Calculated properties

* plasma-free ALD of Mo metal on Mo(110) by successive pulses of MoF<sub>6</sub>, HI and H<sub>2</sub>, doses: 10 Pa for 2 s then 100 Pa for 10 s then 100 Pa for 10 s, with 5 s purges: a mean-field microkinetic model on r2SCAN+rVV10//rev-vdW-DF2 (worse than guessing on published processes) (remark: this model missed its lab check) lower limit of the ALD temperature window (scanned from 50 to 400 °C) 300 °C, highest temperature of the ALD window, scanned from 50 to 400 °C 400 °C
* three-step thermal ALD of ruthenium on the Ru(0001) surface with a Ru(C<sub>6</sub>H<sub>6</sub>)(1,3-CHD)–O<sub>3</sub>–H<sub>2</sub> pulse sequence, doses: 10 Pa for 2 s then 100 Pa for 10 s then 100 Pa for 10 s, with 5 s purges, chd: 1,3-cyclohexadiene: a mean-field microkinetic model on r2SCAN+rVV10//rev-vdW-DF2 (worse than guessing on published processes) (remark: this model missed its lab check; depends on steps whose barriers are unknown; the model has no sink for the precursor's carbon, so any that stays limits growth; near this end, growth that counts as self-limited may still rise with the dose) lower limit of the ALD temperature window (scanned from 50 to 400 °C) 300 °C
* thermal Rh ALD (precursor: Rh(COD)Cp, reactant: H<sub>2</sub>O, substrate: Rh(111)), doses: 10 Pa for 2 s then 100 Pa for 10 s, with 5 s purges, cod: 1,5-cyclooctadiene: a mean-field microkinetic model on rev-vdW-DF2 (worse than guessing on published processes) (remark: this model missed its lab check; the model has no sink for the precursor's carbon, so any that stays limits growth; rests on which adsorbates are assumed to crowd each other; the precursor may go on decomposing, so the real window may end far lower; the film may be impure; near this end, the cycles swing, perhaps falsely, and their mean is taken) lower limit of the ALD temperature window (scanned from 50 to 400 °C) 350 °C